We ran HSE06 hybrid DFT on an O–C defect pair (O_N–C_N) in β-silicon nitride (minimum-energy configuration at every charge state) (remark: the pair may not be bound; the supercell may bias an open shell's anisotropy; its two charges lie on unlike sites or axes; not checked against measurements) and found that its transition level above the valence band top at a hydrostatic volume change of -1.5% (+2/+1) is 0.705 eV, its transition level above the valence band top at a hydrostatic volume change of +1.5% (+2/+1) is 0.609 eV, its transition level above the valence band top at -2% biaxial strain in the (001) plane (+2/+1) is 0.410 eV, its transition level above the valence band top at +2% biaxial strain in the (001) plane (+2/+1) is 0.991 eV, its transition level above the valence band top at -1% strain under uniaxial stress along [100] in the most favourable orientation (+2/+1) is 0.593 eV and its transition level above the valence band top at +1% strain under uniaxial stress along [100] in the most favourable orientation (+2/+1) is 0.680 eV.

When the surface reaction TiCpCl3(ads) + Al(CH₃)₂Cl(ads) → TiCpCl2(ads) + Al(CH₃)₂Cl₂(ads) on Al-terminated Al₃Ti(110) is calculated with RPBE//rev-vdW-DF2 (remark: this method puts whole depositions too far uphill; an adsorbate has partly split), the reaction energy (each species adsorbed separately) is -0.81 eV.

When the gas-phase bond fission of ClO₂F yielding ClO₂ + F is calculated with CCSD(T)//ωB97X-D3(BJ) (remark: not checked against measurements), the bond dissociation energy at 0 K is 2.11 eV.

We ran PBEsol ΔSCF on r2SCAN+rVV10 geometries on a surface Si atom (bonded to 4 O; 2.3 Å below the surface's top heavy atom; one of 4 alike) of α-cristobalite SiO₂(101) surface with 4.9 single silanol groups per nm² (remark: its lab check passed, but had no case like this) and found that its core-level Si 2p3/2 binding energy (from the vacuum level, calibrated to one measured line) is 108.49 eV and its core-level Si 2p3/2 binding-energy shift (relative to the substrate's own line) is 0.09 eV.

We ran rev-vdW-DF2 on the solid phase of Lu(C₅H₅)₃ (molecular crystal, space group P212121, 4 formula units per primitive cell, hypothetical packing copied from the Yb analogue) (remark: this method missed its lab check on differences between like compounds; this functional's sublimation energies depend on the pseudopotentials) and found that its static sublimation energy (no vibrations) is 120.9 kJ/mol, its sublimation enthalpy at 298 K is 115.3 kJ/mol, its energy to separate the crystal into unrelaxed molecules is 124.1 kJ/mol and its energy change of a free molecule on relaxing from its shape in the crystal is -3.2 kJ/mol.

When the band of the antisymmetric Zr-F stretch of F bonded to three Zr (mixed with the Zr-F stretch of F bonded to two Zr; 3 modes per cell) on fluorinated monoclinic ZrO2(-111), with 18.0 F per nm² (lateral cell size 1.3 nm²) is calculated with DFT (PBEsol), the mean length of the stretching bonds is 2.187 Å.

We ran transition-state theory on r2SCAN+rVV10 on (cyclopentadienyl)tris(dimethylamido)hafnium adsorbed on a full inhibitor layer of ethanol (bound by EtOH → C2H5O* + ½ H2; 5.7 per nm²) on Ru (0001), bare (surface cell area 1.57 nm², p = 10 Pa) (remark: not checked against measurements; with estimated vibrations) and found that its log10 of the equilibrium fractional coverage by the intact molecule, ignoring reactions (250 °C) is -9.9.

We ran r2SCAN+rVV10 on planar-constrained hexagonal h-AlN with 4.17% of the cations replaced by Zn and 4.17% by Zr (zero stress, one Al₄₄Zn₂Zr₂N₄₈ special quasirandom structure (SQS)) and found that its effective coordination number of Al is 4.6, its mean bond length of Al is 1.948 Å, its effective coordination number of Zn is 4.7, its mean bond length of Zn is 2.073 Å, its effective coordination number of Zr is 4.9 and its mean bond length of Zr is 2.087 Å.

We ran HSE06 hybrid DFT on a vacancy–C defect pair (V_O–C_O) in baddeleyite-type hafnium oxide (minimum-energy configuration at every charge state) (remark: the supercell may bias an open shell's anisotropy; not checked against measurements) and found that its slope of the formation energy with tensile biaxial strain in the (001) plane (charge -1, Fermi level at the valence band top) is -81 meV/% and its slope of the formation energy with tensile strain under uniaxial stress along [100] (charge -1, Fermi level at the valence band top) is -69 meV/%.

We ran r2SCAN+rVV10//rev-vdW-DF2 on the reaction Ru(tmm)(CO)3* → Ru(CH2C(CH)CH2)(CO)3* + H* on Al-terminated RuAl(100) (tmm: trimethylenemethane) (remark: the same calculation in rev-vdW-DF2 missed its lab check) and found that its activation barrier from the adsorbed reactant is 1.33 eV and its energy of the transition state relative to the gas-phase reactant is -0.20 eV.

When Y-substituted wurtzite Ga₀.₇₅Sc₀.₂₅N (4.17% cation-site substitution) (fully relaxed, one Ga₃₄Sc₁₂Y₂N₄₈ SQS, lowest unconstrained polarization switching pathway found for 48 f.u.) is calculated with r2SCAN+rVV10 (remark: not checked against measurements), the switching barrier is 86.4 meV per formula unit.

We ran r2SCAN+rVV10 on MoOCl4 adsorbed on bare θ-TaN(0001), ending in Ta (coverage 1.12 per nm², reacted: split into MoCl2 (on Ta), O (on Ta) and 2 × Cl (on Ta), 1 Mo-O and 2 Mo-Cl bonds opened) (remark: the surface is metastable, as it has a lower form) and found that its nonlocal dispersion term of the adsorption energy is -0.98 eV.